tetragonal SrS2(112) on a SiO2(100) (P4_12_12) substrate; r2SCAN+rVV10; shortest nearest-neighbour distance across the interface 2.13 Å